At the rev-vdW-DF2 level, subsurface interstitial P under the Ni/Si-terminated NiSi(111) surface (axes b < a < c, 1.3 P atoms/nm², most stable site 2.15 to 4.3 Å deep) (remark: metastable, as a structure with a displaced host atom lies over 1 eV lower) shows a z(P) − z(top atoms of clean surface) of -3.86 Å, a distance from the phosphorus atom to its nearest nickel neighbor of 2.23 Å, a distance from the phosphorus atom to its nearest silicon neighbor of 2.24 Å and a Bader effective charge of P of -1.03 e. At the rev-vdW-DF2 level, the surface step Ru(CH<sub>2</sub>C(CH)CH<sub>2</sub>)(CO)<sub>3</sub>* → Ru(CO)<sub>3</sub>* + CH<sub>2</sub>C(CH)CH<sub>2</sub>* on the Ru(10-11) surface (remark: this method puts whole depositions too far uphill; a ligand is bound by another atom than usual) shows a reaction energy at infinite separation of the adsorbed species of 0.00 eV. According to LDA, polar orthorhombic (Pca21) ZrO2 with Y on 3.12% of the cation sites and Ta on 3.12% of the cation sites (stress-free, one quasi-random Zr30YTaO64 cell) (remark: not checked against measurements) has a bulk modulus K (VRH) of 222 GPa and a shear modulus (Voigt–Reuss–Hill average) of 109 GPa. According to HSE06-D3(BJ)//r²SCAN+rVV10, the reaction H* + H* → H2(g) (recombinative desorption) at neighbouring atoms of two dimers in one row (Si-H and Si-H) on otherwise bare Si(001)-2×1 with one P atom in the nearest like top site that isn't bonded to the site (2.36 nm² supercell) (remark: r2SCAN+rVV10 missed its lab check on barriers; a bare dimer is flat rather than buckled in some state) has a barrier height of 2.25 eV and an E<sub>b</sub>,rev referenced to the adsorbed products of 0.16 eV. According to LAK on r²SCAN geometries, a Zn atom (bonded to 4 O at 1.91 to 2.23 Å) in amorphous In-Ga-Zn oxide (In:Ga:Zn = 1:1:2) (defect-free, quenched sample 1) (remark: such values missed their lab check; a learned potential made the glass) has a ⁶⁷Zn quadrupole coupling C_Q (eQV_zz/h) of 31.9 MHz. At the vdW-DF2 level, acetylacetone in its enol form on bare Rh(111) (molecularly adsorbed at 1.01 per nm²) shows a shortest O(adsorbate)-Rh(surface) bond length of 2.15 Å. According to HSE06, an O atom (bonded to 2 Si at 1.60 to 1.61 Å with an angle of 166°; 2.5 Å from the defect's centre; 0.4 Å into the amorphous SiO2 from the interface) at interstitial O (charge 0; 0.3 Å into the Si0.75Ge0.25 from the interface) in a stack of SiO<sub>2</sub>/Si<sub>0.75</sub>Ge<sub>0.25</sub>(110) stack with the Si<sub>0.75</sub>Ge<sub>0.25</sub> coherently strained to silicon (remark: one small model of the interface) has a net charge on O from ground-state IAO population analysis of -0.92 e. At the r²SCAN on HSE06 geometries level, an oxygen divacancy in quartz-type GeO<sub>2</sub> (charge -1, spin 1/2, about C2 symmetry, nucleus: Ge with 3 O at 1.80 to 1.82 Å, 2.74 Å from the atom with the most spin, mean of 2 alike) (remark: the isotropic part lacks core polarization) shows an isotropic ⁷³Ge hyperfine constant of -404 MHz and an anisotropic ⁷³Ge hyperfine coupling constant b (A∥ = a + 2b) of -5.94 MHz.